Relaxed structures from a DFT study of these cases:
- a 2-atom Pd cluster on bare Si(100), with buckled dimers (p(2×2))
- a single Pd adatom on bare Si(100), with buckled dimers (p(2×2))
- a 3-atom Pd cluster on bare Si(100), with buckled dimers (p(2×2))
- a 4-atom Pd cluster on bare Si(100), with buckled dimers (p(2×2))
- a 5-atom Pd cluster on bare Si(100), with buckled dimers (p(2×2))
- a 6-atom Pd cluster on bare Si(100), with buckled dimers (p(2×2))

They can include metastable forms and reference structures, such as a clean host or a free molecule. Learned potentials proposed many of the starting structures, and made any amorphous part.

A slab (H16Pd3Si56), relaxed in r2SCAN+rVV10 with the first 32 atoms held:
75
Lattice="10.8715 0 0 0 10.8715 0 0 0 27.7" pbc="T T F"
H 0.814 0.798 2.007
H 6.227 0.815 2
H 1.92 1.904 2.007
H 7.338 1.927 2
H 3.515 3.532 2.007
H 8.969 3.509 2
H 4.622 4.638 2.007
H 10.08 4.621 2
H 6.25 6.233 2.007
H 0.791 6.251 2
H 7.356 7.34 2.007
H 1.903 7.362 2
H 3.533 8.945 2
H 8.951 8.968 2.007
H 4.644 10.056 2
H 10.057 10.074 2.007
Si 0 0 2.928
Si 5.436 0 2.928
Si 2.718 2.718 2.928
Si 8.154 2.718 2.928
Si 0 5.436 2.928
Si 5.436 5.436 2.928
Si 2.718 8.154 2.928
Si 8.154 8.154 2.928
Si 4.077 1.359 4.287
Si 9.513 1.359 4.287
Si 1.359 4.077 4.287
Si 6.795 4.077 4.287
Si 4.077 6.795 4.287
Si 9.513 6.795 4.287
Si 1.359 9.513 4.287
Si 6.795 9.513 4.287
Si 8.152 0.017 5.642
Si 5.461 2.71 5.63
Si 2.697 5.446 5.643
Si 0.009 8.136 5.645
Si 5.418 8.176 5.646
Si 2.735 10.849 5.636
Si 10.842 2.745 5.651
Si 8.172 5.413 5.655
Si 1.357 1.36 6.912
Si 4.085 4.073 6.926
Si 6.798 6.805 6.929
Si 6.878 1.444 7.039
Si 4.07 9.512 7.048
Si 9.524 9.521 6.951
Si 9.506 4.072 7.111
Si 1.296 6.735 7.059
Si 2.754 2.673 8.238
Si 5.451 5.431 8.253
Si 8.163 8.152 8.269
Si 0.04 10.863 8.273
Si 5.538 0.124 8.373
Si 2.645 8.016 8.444
Si 10.833 5.403 8.548
Si 8.185 2.754 8.571
Pd 3.867 9.775 9.541
Si 6.744 9.412 9.624
Si 4.07 6.644 9.74
Si 1.341 9.57 9.743
Si 9.589 1.236 9.823
Si 4.068 1.478 9.754
Si 1.388 3.902 9.78
Si 6.652 4.127 9.827
Si 9.402 6.864 9.84
Si 3.48 4.541 10.527
Si 0.85 1.787 10.627
Si 7.296 6.217 10.691
Si 10.377 8.713 10.884
Si 8.711 10.293 10.998
Si 5.565 7.837 11.147
Si 2.549 0.257 11.252
Si 5.077 3.021 11.254
Pd 6.624 9.897 11.873
Pd 4.005 9.407 12.169

A slab (H16Pd3Si56, net moment 1 μB), relaxed in PBEsol with the first 32 atoms held:
75
Lattice="10.8715 0 0 0 10.8715 0 0 0 27.7" pbc="T T F"
H 0.814 0.798 2.007
H 6.227 0.815 2
H 1.92 1.904 2.007
H 7.338 1.927 2
H 3.515 3.532 2.007
H 8.969 3.509 2
H 4.622 4.638 2.007
H 10.08 4.621 2
H 6.25 6.233 2.007
H 0.791 6.251 2
H 7.356 7.34 2.007
H 1.903 7.362 2
H 3.533 8.945 2
H 8.951 8.968 2.007
H 4.644 10.056 2
H 10.057 10.074 2.007
Si 0 0 2.928
Si 5.436 0 2.928
Si 2.718 2.718 2.928
Si 8.154 2.718 2.928
Si 0 5.436 2.928
Si 5.436 5.436 2.928
Si 2.718 8.154 2.928
Si 8.154 8.154 2.928
Si 4.077 1.359 4.287
Si 9.513 1.359 4.287
Si 1.359 4.077 4.287
Si 6.795 4.077 4.287
Si 4.077 6.795 4.287
Si 9.513 6.795 4.287
Si 1.359 9.513 4.287
Si 6.795 9.513 4.287
Si 10.847 2.723 5.633
Si 2.727 5.441 5.623
Si 8.137 5.427 5.638
Si 0.023 8.143 5.63
Si 5.402 8.187 5.648
Si 2.746 10.84 5.638
Si 8.138 0.026 5.651
Si 5.484 2.682 5.653
Si 1.34 1.315 6.914
Si 4.11 4.074 6.926
Si 6.731 6.778 6.947
Si 9.507 9.505 6.932
Si 9.456 4.04 7.016
Si 1.407 6.814 7.007
Si 6.812 1.349 7.119
Si 4.102 9.551 7.098
Si 2.756 2.655 8.171
Si 8.084 8.183 8.217
Si 0.014 5.4 8.258
Si 5.371 5.445 8.336
Si 10.859 10.847 8.29
Si 8.149 2.721 8.529
Si 2.755 8.153 8.453
Si 5.481 10.863 8.549
Si 1.351 3.929 9.478
Si 9.535 6.864 9.465
Si 9.66 1.364 9.808
Si 4.096 1.519 9.779
Si 6.761 4.204 9.812
Si 4.246 6.91 9.832
Si 6.818 9.337 9.838
Si 1.382 9.603 9.757
Si 2.034 0.817 10.546
Si 8.857 10.185 10.589
Si 3.054 5.069 10.72
Si 7.623 6.157 10.745
Pd 1.715 7.231 10.65
Si 4.799 3.47 10.879
Si 10.492 8.546 10.942
Si 0.43 2.397 11.175
Si 5.916 7.716 11.315
Pd 0.936 4.67 11.673
Pd 9.796 6.464 11.755

A slab (H16Pd3Si56), relaxed in rev-vdW-DF2 with the first 32 atoms held:
75
Lattice="10.8715 0 0 0 10.8715 0 0 0 27.7" pbc="T T F"
H 0.814 0.798 2.007
H 6.227 0.815 2
H 1.92 1.904 2.007
H 7.338 1.927 2
H 3.515 3.532 2.007
H 8.969 3.509 2
H 4.622 4.638 2.007
H 10.08 4.621 2
H 6.25 6.233 2.007
H 0.791 6.251 2
H 7.356 7.34 2.007
H 1.903 7.362 2
H 3.533 8.945 2
H 8.951 8.968 2.007
H 4.644 10.056 2
H 10.057 10.074 2.007
Si 0 0 2.928
Si 5.436 0 2.928
Si 2.718 2.718 2.928
Si 8.154 2.718 2.928
Si 0 5.436 2.928
Si 5.436 5.436 2.928
Si 2.718 8.154 2.928
Si 8.154 8.154 2.928
Si 4.077 1.359 4.287
Si 9.513 1.359 4.287
Si 1.359 4.077 4.287
Si 6.795 4.077 4.287
Si 4.077 6.795 4.287
Si 9.513 6.795 4.287
Si 1.359 9.513 4.287
Si 6.795 9.513 4.287
Si 2.734 5.432 5.64
Si 0.032 8.136 5.643
Si 8.139 0.024 5.662
Si 5.488 2.679 5.67
Si 10.841 2.728 5.651
Si 8.135 5.427 5.654
Si 5.396 8.193 5.663
Si 2.741 10.846 5.655
Si 1.341 1.329 6.943
Si 9.506 9.495 6.943
Si 4.111 4.06 6.962
Si 1.418 6.806 7.032
Si 6.714 6.773 6.964
Si 6.823 1.348 7.149
Si 9.453 4.047 7.056
Si 4.101 9.561 7.133
Si 2.758 2.65 8.243
Si 8.074 8.177 8.235
Si 0.011 5.418 8.304
Si 10.857 10.844 8.309
Si 5.387 5.429 8.376
Si 2.769 8.135 8.498
Si 5.47 0.018 8.597
Si 8.135 2.738 8.589
Si 1.345 3.951 9.546
Si 9.527 6.88 9.522
Si 1.347 9.557 9.794
Si 9.665 1.364 9.857
Si 4.14 1.576 9.871
Si 6.663 4.128 9.911
Si 4.266 6.902 9.909
Si 6.83 9.352 9.868
Si 2.112 0.738 10.623
Pd 1.765 7.15 10.732
Si 8.876 10.173 10.681
Si 3.206 4.942 10.753
Si 7.61 6.1 10.766
Si 10.503 8.508 11.074
Si 0.487 2.331 11.202
Si 4.917 3.308 11.34
Si 5.949 7.726 11.393
Pd 1.064 4.577 11.807
Pd 9.841 6.367 11.8

A slab (H16Pd3Si56), relaxed in PBEsol with the first 32 atoms held:
75
Lattice="10.8715 0 0 0 10.8715 0 0 0 27.7" pbc="T T F"
H 0.814 0.798 2.007
H 6.227 0.815 2
H 1.92 1.904 2.007
H 7.338 1.927 2
H 3.515 3.532 2.007
H 8.969 3.509 2
H 4.622 4.638 2.007
H 10.08 4.621 2
H 6.25 6.233 2.007
H 0.791 6.251 2
H 7.356 7.34 2.007
H 1.903 7.362 2
H 3.533 8.945 2
H 8.951 8.968 2.007
H 4.644 10.056 2
H 10.057 10.074 2.007
Si 0 0 2.928
Si 5.436 0 2.928
Si 2.718 2.718 2.928
Si 8.154 2.718 2.928
Si 0 5.436 2.928
Si 5.436 5.436 2.928
Si 2.718 8.154 2.928
Si 8.154 8.154 2.928
Si 4.077 1.359 4.287
Si 9.513 1.359 4.287
Si 1.359 4.077 4.287
Si 6.795 4.077 4.287
Si 4.077 6.795 4.287
Si 9.513 6.795 4.287
Si 1.359 9.513 4.287
Si 6.795 9.513 4.287
Si 8.122 0.022 5.636
Si 5.453 2.689 5.649
Si 10.865 2.742 5.624
Si 8.181 5.426 5.631
Si 2.683 5.468 5.649
Si 5.422 8.165 5.641
Si 2.732 10.854 5.645
Si 0.029 8.122 5.65
Si 1.369 1.384 6.924
Si 4.064 4.078 6.905
Si 6.824 6.812 6.928
Si 9.504 9.508 6.899
Si 9.61 4.162 7.03
Si 6.769 1.327 7.06
Si 1.363 6.802 7.121
Si 4.022 9.447 7.063
Si 10.858 0.01 8.197
Si 5.433 5.443 8.198
Si 2.725 2.738 8.272
Si 8.224 2.841 8.31
Si 8.165 8.18 8.279
Si 0.043 5.472 8.56
Si 2.698 8.135 8.567
Si 5.252 10.714 8.564
Pd 7.013 1.135 9.489
Si 6.683 4.119 9.631
Si 9.576 1.24 9.686
Si 3.918 1.387 9.795
Si 1.4 3.95 9.84
Si 4.144 6.623 9.825
Si 9.382 6.83 9.817
Si 6.841 9.385 9.821
Si 1.192 9.597 9.807
Si 1.734 0.878 10.594
Si 6.292 7.201 10.591
Si 9.959 8.957 10.65
Si 3.543 4.5 10.661
Pd 8.685 3.258 10.778
Si 5.272 2.851 11.115
Si 0.159 2.473 11.221
Si 7.886 5.606 11.18
Si 8.371 10.647 11.244
Pd 6.936 1.489 12.13

A slab (H16Pd3Si56), relaxed in rev-vdW-DF2 with the first 32 atoms held:
75
Lattice="10.8715 0 0 0 10.8715 0 0 0 27.7" pbc="T T F"
H 0.814 0.798 2.007
H 6.227 0.815 2
H 1.92 1.904 2.007
H 7.338 1.927 2
H 3.515 3.532 2.007
H 8.969 3.509 2
H 4.622 4.638 2.007
H 10.08 4.621 2
H 6.25 6.233 2.007
H 0.791 6.251 2
H 7.356 7.34 2.007
H 1.903 7.362 2
H 3.533 8.945 2
H 8.951 8.968 2.007
H 4.644 10.056 2
H 10.057 10.074 2.007
Si 0 0 2.928
Si 5.436 0 2.928
Si 2.718 2.718 2.928
Si 8.154 2.718 2.928
Si 0 5.436 2.928
Si 5.436 5.436 2.928
Si 2.718 8.154 2.928
Si 8.154 8.154 2.928
Si 4.077 1.359 4.287
Si 9.513 1.359 4.287
Si 1.359 4.077 4.287
Si 6.795 4.077 4.287
Si 4.077 6.795 4.287
Si 9.513 6.795 4.287
Si 1.359 9.513 4.287
Si 6.795 9.513 4.287
Si 10.866 2.739 5.638
Si 8.181 5.425 5.646
Si 8.124 0.022 5.652
Si 5.452 2.693 5.664
Si 2.683 5.467 5.661
Si 0.026 8.126 5.663
Si 5.423 8.165 5.65
Si 2.733 10.852 5.656
Si 1.367 1.376 6.947
Si 4.061 4.08 6.931
Si 6.816 6.809 6.949
Si 9.505 9.511 6.931
Si 6.772 1.332 7.088
Si 9.605 4.152 7.058
Si 1.36 6.802 7.142
Si 4.027 9.447 7.084
Si 10.86 0.009 8.243
Si 5.427 5.445 8.237
Si 2.719 2.736 8.296
Si 8.165 8.17 8.305
Si 8.223 2.857 8.381
Si 0.04 5.467 8.592
Si 2.7 8.136 8.597
Si 5.261 10.726 8.584
Pd 7.062 1.099 9.535
Si 6.688 4.148 9.696
Si 9.614 1.241 9.774
Si 3.932 1.399 9.824
Si 1.415 3.957 9.874
Si 4.139 6.636 9.878
Si 9.386 6.831 9.856
Si 6.857 9.391 9.861
Si 1.214 9.598 9.859
Si 1.798 0.848 10.709
Si 6.264 7.248 10.693
Si 3.51 4.553 10.785
Si 10.008 8.924 10.755
Pd 8.709 3.266 10.885
Si 5.263 2.872 11.165
Si 0.212 2.469 11.298
Si 7.875 5.64 11.258
Si 8.403 10.624 11.326
Pd 6.904 1.46 12.204

A slab (H16Pd4Si56), relaxed in r2SCAN+rVV10 with the first 32 atoms held:
76
Lattice="10.8715 0 0 0 10.8715 0 0 0 27.7" pbc="T T F"
H 0.814 0.798 2.007
H 6.227 0.815 2
H 1.92 1.904 2.007
H 7.338 1.927 2
H 3.515 3.532 2.007
H 8.969 3.509 2
H 4.622 4.638 2.007
H 10.08 4.621 2
H 6.25 6.233 2.007
H 0.791 6.251 2
H 7.356 7.34 2.007
H 1.903 7.362 2
H 3.533 8.945 2
H 8.951 8.968 2.007
H 4.644 10.056 2
H 10.057 10.074 2.007
Si 0 0 2.928
Si 5.436 0 2.928
Si 2.718 2.718 2.928
Si 8.154 2.718 2.928
Si 0 5.436 2.928
Si 5.436 5.436 2.928
Si 2.718 8.154 2.928
Si 8.154 8.154 2.928
Si 4.077 1.359 4.287
Si 9.513 1.359 4.287
Si 1.359 4.077 4.287
Si 6.795 4.077 4.287
Si 4.077 6.795 4.287
Si 9.513 6.795 4.287
Si 1.359 9.513 4.287
Si 6.795 9.513 4.287
Si 10.858 2.731 5.642
Si 2.724 5.44 5.646
Si 8.155 5.435 5.634
Si 5.352 8.238 5.623
Si 8.15 10.866 5.646
Si 5.479 2.681 5.651
Si 0.037 8.111 5.651
Si 2.723 10.867 5.655
Si 6.737 6.853 6.839
Si 4.094 4.05 6.937
Si 9.54 9.496 6.937
Si 1.357 1.362 6.959
Si 9.511 4.079 7.027
Si 6.803 1.312 7.071
Si 1.407 6.787 7.072
Si 4.038 9.552 7.119
Si 5.407 5.514 8.215
Si 8.076 8.183 8.215
Si 2.753 2.701 8.299
Si 0.017 10.837 8.299
Si 8.201 2.675 8.416
Si 0.043 5.389 8.416
Si 5.422 0.025 8.526
Si 2.694 8.167 8.526
Si 6.71 4.067 9.538
Si 9.523 6.88 9.538
Si 9.641 1.324 9.795
Si 1.395 3.95 9.795
Si 4.198 6.866 9.819
Si 6.724 9.392 9.818
Si 4.108 1.509 9.855
Pd 7.06 6.53 9.857
Si 1.209 9.483 9.855
Pd 9.749 3.846 10.253
Si 3.441 4.803 10.525
Si 8.787 10.15 10.525
Si 2.008 0.711 10.556
Si 5.096 3.281 11.114
Si 10.309 8.494 11.114
Si 0.455 2.263 11.303
Si 5.498 8.093 11.361
Pd 7.289 4.289 11.769
Pd 9.302 6.302 11.77
Si 7.068 6.523 12.333

A slab (H16Pd4Si56), relaxed in r2SCAN+rVV10 with the first 32 atoms held:
76
Lattice="10.8715 0 0 0 10.8715 0 0 0 27.7" pbc="T T F"
H 0.814 0.798 2.007
H 6.227 0.815 2
H 1.92 1.904 2.007
H 7.338 1.927 2
H 3.515 3.532 2.007
H 8.969 3.509 2
H 4.622 4.638 2.007
H 10.08 4.621 2
H 6.25 6.233 2.007
H 0.791 6.251 2
H 7.356 7.34 2.007
H 1.903 7.362 2
H 3.533 8.945 2
H 8.951 8.968 2.007
H 4.644 10.056 2
H 10.057 10.074 2.007
Si 0 0 2.928
Si 5.436 0 2.928
Si 2.718 2.718 2.928
Si 8.154 2.718 2.928
Si 0 5.436 2.928
Si 5.436 5.436 2.928
Si 2.718 8.154 2.928
Si 8.154 8.154 2.928
Si 4.077 1.359 4.287
Si 9.513 1.359 4.287
Si 1.359 4.077 4.287
Si 6.795 4.077 4.287
Si 4.077 6.795 4.287
Si 9.513 6.795 4.287
Si 1.359 9.513 4.287
Si 6.795 9.513 4.287
Si 8.168 0.006 5.65
Si 5.475 2.7 5.649
Si 5.408 8.169 5.629
Si 2.713 10.869 5.623
Si 10.816 2.766 5.654
Si 2.707 5.45 5.661
Si 8.165 5.423 5.665
Si 0.037 8.106 5.657
Si 1.346 1.393 6.903
Si 4.118 4.097 6.945
Si 6.8 6.83 6.939
Si 9.58 9.521 6.942
Si 4.021 9.485 7.004
Si 6.851 1.378 7.053
Si 9.479 4.086 7.129
Si 1.329 6.732 7.113
Si 2.683 2.78 8.222
Si 0.047 0.036 8.273
Si 5.406 0.006 8.288
Si 5.465 5.477 8.314
Si 8.199 8.169 8.259
Si 2.664 8.147 8.442
Si 8.164 2.708 8.566
Si 10.836 5.405 8.581
Si 4.066 1.457 9.523
Si 6.706 9.425 9.57
Si 9.685 1.334 9.805
Si 1.298 3.85 9.843
Si 4.061 6.72 9.788
Si 9.439 6.91 9.839
Si 1.13 9.437 9.768
Si 6.646 4.05 9.875
Si 3.35 4.631 10.575
Pd 3.379 9.122 10.62
Si 2.206 0.49 10.718
Si 7.424 6.095 10.702
Si 8.792 10.237 10.679
Si 5.754 7.82 11.054
Si 4.946 3 11.178
Si 10.371 8.603 11.223
Si 0.517 2.125 11.29
Pd 4.435 0.648 11.689
Pd 6.788 10.018 11.811
Pd 4.729 8.748 12.859

A slab (H16Pd4Si56), relaxed in r2SCAN+rVV10 with the first 32 atoms held:
76
Lattice="10.8715 0 0 0 10.8715 0 0 0 27.7" pbc="T T F"
H 0.814 0.798 2.007
H 6.227 0.815 2
H 1.92 1.904 2.007
H 7.338 1.927 2
H 3.515 3.532 2.007
H 8.969 3.509 2
H 4.622 4.638 2.007
H 10.08 4.621 2
H 6.25 6.233 2.007
H 0.791 6.251 2
H 7.356 7.34 2.007
H 1.903 7.362 2
H 3.533 8.945 2
H 8.951 8.968 2.007
H 4.644 10.056 2
H 10.057 10.074 2.007
Si 0 0 2.928
Si 5.436 0 2.928
Si 2.718 2.718 2.928
Si 8.154 2.718 2.928
Si 0 5.436 2.928
Si 5.436 5.436 2.928
Si 2.718 8.154 2.928
Si 8.154 8.154 2.928
Si 4.077 1.359 4.287
Si 9.513 1.359 4.287
Si 1.359 4.077 4.287
Si 6.795 4.077 4.287
Si 4.077 6.795 4.287
Si 9.513 6.795 4.287
Si 1.359 9.513 4.287
Si 6.795 9.513 4.287
Si 2.731 0.008 5.634
Si 2.706 5.427 5.633
Si 10.868 8.137 5.633
Si 5.441 8.17 5.633
Si 8.121 0.029 5.655
Si 5.469 2.681 5.655
Si 10.839 2.754 5.655
Si 8.187 5.407 5.655
Si 1.363 1.396 6.94
Si 4.078 4.044 6.939
Si 6.829 6.801 6.94
Si 9.483 9.511 6.939
Si 1.319 6.75 7.006
Si 4.118 9.556 7.007
Si 6.821 1.382 7.128
Si 9.487 4.054 7.127
Si 10.816 0.059 8.205
Si 5.494 5.382 8.207
Si 2.718 8.153 8.245
Si 2.72 2.721 8.318
Si 8.156 8.156 8.316
Si 5.448 0.011 8.495
Si 10.86 5.423 8.494
Si 8.153 2.717 8.604
Si 4.12 6.75 9.466
Si 1.309 9.553 9.462
Si 9.617 1.254 9.844
Si 4.071 1.459 9.818
Si 1.363 3.977 9.82
Si 6.688 4.179 9.843
Si 9.414 6.8 9.814
Si 6.897 9.508 9.818
Pd 0.955 6.375 10.726
Pd 4.49 9.923 10.716
Si 2.286 0.347 10.888
Si 3.15 5.085 10.892
Si 5.794 7.718 10.886
Si 10.524 8.58 10.892
Si 0.622 2.082 10.999
Si 4.814 3.349 11.004
Si 7.523 6.054 10.993
Si 8.79 10.248 10.999
Pd 1.794 9.077 11.74
Pd 3.662 7.219 11.751

A slab (H16Pd4Si56), relaxed in r2SCAN+rVV10 with the first 32 atoms held:
76
Lattice="10.8715 0 0 0 10.8715 0 0 0 27.7" pbc="T T F"
H 0.814 0.798 2.007
H 6.227 0.815 2
H 1.92 1.904 2.007
H 7.338 1.927 2
H 3.515 3.532 2.007
H 8.969 3.509 2
H 4.622 4.638 2.007
H 10.08 4.621 2
H 6.25 6.233 2.007
H 0.791 6.251 2
H 7.356 7.34 2.007
H 1.903 7.362 2
H 3.533 8.945 2
H 8.951 8.968 2.007
H 4.644 10.056 2
H 10.057 10.074 2.007
Si 0 0 2.928
Si 5.436 0 2.928
Si 2.718 2.718 2.928
Si 8.154 2.718 2.928
Si 0 5.436 2.928
Si 5.436 5.436 2.928
Si 2.718 8.154 2.928
Si 8.154 8.154 2.928
Si 4.077 1.359 4.287
Si 9.513 1.359 4.287
Si 1.359 4.077 4.287
Si 6.795 4.077 4.287
Si 4.077 6.795 4.287
Si 9.513 6.795 4.287
Si 1.359 9.513 4.287
Si 6.795 9.513 4.287
Si 8.166 0.009 5.644
Si 5.472 2.704 5.647
Si 2.703 5.456 5.65
Si 5.409 8.165 5.626
Si 2.714 10.87 5.62
Si 10.817 2.76 5.651
Si 8.169 5.418 5.658
Si 0.039 8.11 5.655
Si 1.349 1.393 6.905
Si 4.119 4.114 6.937
Si 6.805 6.825 6.935
Si 9.581 9.528 6.94
Si 4.025 9.487 7.001
Si 6.85 1.378 7.054
Si 9.481 4.081 7.13
Si 1.331 6.732 7.116
Si 2.684 2.796 8.207
Si 8.201 8.172 8.242
Si 0.059 0.029 8.279
Si 5.408 0.006 8.287
Si 5.474 5.47 8.313
Si 2.673 8.149 8.443
Si 8.168 2.7 8.572
Si 10.833 5.404 8.572
Si 4.029 1.443 9.498
Si 6.732 9.436 9.564
Si 9.7 1.329 9.823
Si 1.321 3.87 9.835
Si 4.098 6.733 9.796
Si 9.4 6.89 9.815
Si 1.111 9.408 9.784
Si 6.625 4.029 9.873
Si 3.37 4.643 10.573
Pd 3.367 9.108 10.632
Si 2.192 0.481 10.708
Si 7.391 6.086 10.717
Si 8.803 10.224 10.668
Si 5.777 7.842 11.073
Si 4.924 2.987 11.162
Si 10.342 8.558 11.228
Si 0.537 2.136 11.268
Pd 4.42 0.645 11.674
Pd 6.789 10.038 11.808
Pd 4.734 8.769 12.868

A slab (H16Pd4Si56), relaxed in r2SCAN+rVV10 with the first 32 atoms held:
76
Lattice="10.8715 0 0 0 10.8715 0 0 0 27.7" pbc="T T F"
H 0.814 0.798 2.007
H 6.227 0.815 2
H 1.92 1.904 2.007
H 7.338 1.927 2
H 3.515 3.532 2.007
H 8.969 3.509 2
H 4.622 4.638 2.007
H 10.08 4.621 2
H 6.25 6.233 2.007
H 0.791 6.251 2
H 7.356 7.34 2.007
H 1.903 7.362 2
H 3.533 8.945 2
H 8.951 8.968 2.007
H 4.644 10.056 2
H 10.057 10.074 2.007
Si 0 0 2.928
Si 5.436 0 2.928
Si 2.718 2.718 2.928
Si 8.154 2.718 2.928
Si 0 5.436 2.928
Si 5.436 5.436 2.928
Si 2.718 8.154 2.928
Si 8.154 8.154 2.928
Si 4.077 1.359 4.287
Si 9.513 1.359 4.287
Si 1.359 4.077 4.287
Si 6.795 4.077 4.287
Si 4.077 6.795 4.287
Si 9.513 6.795 4.287
Si 1.359 9.513 4.287
Si 6.795 9.513 4.287
Si 2.726 0.009 5.619
Si 10.84 2.755 5.627
Si 2.704 5.434 5.639
Si 8.167 5.431 5.634
Si 5.442 8.175 5.64
Si 8.124 0.013 5.668
Si 5.469 2.674 5.66
Si -0.001 8.137 5.664
Si 1.357 1.4 6.9
Si 4.065 4.035 6.932
Si 1.335 6.745 7.042
Si 6.825 6.811 6.951
Si 9.486 9.499 6.976
Si 4.14 9.6 7.003
Si 6.798 1.347 7.141
Si 9.452 4.044 7.054
Si 10.805 0.102 8.196
Si 5.464 5.392 8.2
Si 2.708 2.696 8.288
Si 2.761 8.24 8.27
Si 8.167 8.14 8.386
Si 8.139 2.73 8.545
Si 10.748 5.326 8.518
Si 5.419 0.012 8.568
Pd 1.794 6.356 9.526
Si 4.307 6.901 9.516
Si 1.343 9.664 9.477
Si 9.661 1.393 9.807
Si 4.029 1.49 9.848
Si 1.324 3.832 9.817
Si 6.623 4.102 9.796
Si 9.462 6.78 9.915
Si 6.751 9.37 9.88
Si 7.337 6.155 10.629
Si 3.324 4.839 10.694
Si 8.711 10.341 10.695
Si 2.042 0.655 10.766
Si 10.437 8.846 10.939
Si 4.931 3.216 11.197
Si 0.399 2.278 11.343
Si 5.731 7.737 11.28
Pd 0.24 6.832 11.683
Pd 3.398 7.05 11.673
Pd 1.732 9.32 11.764

A slab (H16Pd4Si56), relaxed in r2SCAN+rVV10 with the first 32 atoms held:
76
Lattice="10.8715 0 0 0 10.8715 0 0 0 27.7" pbc="T T F"
H 0.814 0.798 2.007
H 6.227 0.815 2
H 1.92 1.904 2.007
H 7.338 1.927 2
H 3.515 3.532 2.007
H 8.969 3.509 2
H 4.622 4.638 2.007
H 10.08 4.621 2
H 6.25 6.233 2.007
H 0.791 6.251 2
H 7.356 7.34 2.007
H 1.903 7.362 2
H 3.533 8.945 2
H 8.951 8.968 2.007
H 4.644 10.056 2
H 10.057 10.074 2.007
Si 0 0 2.928
Si 5.436 0 2.928
Si 2.718 2.718 2.928
Si 8.154 2.718 2.928
Si 0 5.436 2.928
Si 5.436 5.436 2.928
Si 2.718 8.154 2.928
Si 8.154 8.154 2.928
Si 4.077 1.359 4.287
Si 9.513 1.359 4.287
Si 1.359 4.077 4.287
Si 6.795 4.077 4.287
Si 4.077 6.795 4.287
Si 9.513 6.795 4.287
Si 1.359 9.513 4.287
Si 6.795 9.513 4.287
Si 8.145 0.002 5.643
Si 10.862 2.728 5.641
Si 2.717 5.445 5.643
Si 8.161 5.429 5.635
Si 5.358 8.232 5.626
Si 5.476 2.684 5.653
Si 0.035 8.114 5.653
Si 2.73 10.86 5.651
Si 6.744 6.846 6.846
Si 4.082 4.053 6.936
Si 9.537 9.508 6.936
Si 1.365 1.354 6.955
Si 9.515 4.074 7.033
Si 6.803 1.317 7.079
Si 1.402 6.787 7.079
Si 4.043 9.546 7.126
Si 5.396 5.506 8.211
Si 8.084 8.194 8.211
Si 2.749 2.693 8.301
Si 0.025 10.841 8.301
Si 8.201 2.677 8.428
Si 0.041 5.389 8.428
Si 5.428 0.019 8.533
Si 2.699 8.162 8.533
Si 6.695 4.077 9.548
Si 9.513 6.894 9.548
Si 9.648 1.316 9.792
Si 1.402 3.942 9.792
Si 4.106 1.506 9.861
Pd 6.986 6.603 9.85
Si 4.198 6.864 9.851
Si 6.726 9.392 9.852
Si 1.212 9.484 9.861
Pd 9.755 3.836 10.285
Si 3.453 4.789 10.529
Si 8.801 10.137 10.529
Si 2.005 0.713 10.576
Si 5.097 3.272 11.151
Si 10.318 8.493 11.151
Si 0.449 2.269 11.32
Si 5.478 8.112 11.4
Pd 7.301 4.304 11.763
Pd 9.286 6.29 11.763
Si 7.064 6.526 12.343

A slab (H16Pd4Si56), relaxed in PBEsol with the first 32 atoms held:
76
Lattice="10.8715 0 0 0 10.8715 0 0 0 27.7" pbc="T T F"
H 0.814 0.798 2.007
H 6.227 0.815 2
H 1.92 1.904 2.007
H 7.338 1.927 2
H 3.515 3.532 2.007
H 8.969 3.509 2
H 4.622 4.638 2.007
H 10.08 4.621 2
H 6.25 6.233 2.007
H 0.791 6.251 2
H 7.356 7.34 2.007
H 1.903 7.362 2
H 3.533 8.945 2
H 8.951 8.968 2.007
H 4.644 10.056 2
H 10.057 10.074 2.007
Si 0 0 2.928
Si 5.436 0 2.928
Si 2.718 2.718 2.928
Si 8.154 2.718 2.928
Si 0 5.436 2.928
Si 5.436 5.436 2.928
Si 2.718 8.154 2.928
Si 8.154 8.154 2.928
Si 4.077 1.359 4.287
Si 9.513 1.359 4.287
Si 1.359 4.077 4.287
Si 6.795 4.077 4.287
Si 4.077 6.795 4.287
Si 9.513 6.795 4.287
Si 1.359 9.513 4.287
Si 6.795 9.513 4.287
Si 5.467 2.683 5.647
Si 10.841 2.752 5.647
Si 2.696 5.439 5.627
Si 5.458 8.156 5.63
Si 10.851 8.151 5.63
Si 2.74 10.869 5.627
Si 8.113 0.034 5.663
Si 8.195 5.402 5.663
Si 1.359 1.378 6.917
Si 4.078 4.059 6.915
Si 1.298 6.762 6.99
Si 6.861 6.815 6.957
Si 4.138 9.545 6.991
Si 9.448 9.494 6.956
Si 6.815 1.401 7.133
Si 9.491 4.034 7.132
Si 10.804 0.056 8.187
Si 5.504 5.381 8.186
Si 2.718 8.153 8.219
Si 2.719 2.719 8.273
Si 8.155 8.154 8.396
Si 10.834 5.451 8.483
Si 5.473 10.854 8.485
Si 8.153 2.717 8.618
Si 4.074 6.703 9.434
Si 1.359 9.601 9.433
Si 9.534 1.149 9.849
Si 4.011 1.396 9.777
Si 1.424 4.039 9.776
Si 6.771 4.285 9.848
Si 9.33 6.704 9.897
Si 6.979 9.602 9.898
Si 0.727 1.957 10.6
Si 4.705 3.481 10.599
Pd 0.945 6.427 10.596
Pd 4.49 9.882 10.592
Si 5.907 7.644 10.705
Si 10.402 8.66 10.708
Si 2.324 0.302 11.053
Si 3.107 5.135 11.057
Si 7.553 5.998 11.315
Si 8.753 10.309 11.321
Pd 3.744 7.301 11.672
Pd 1.693 9.009 11.674
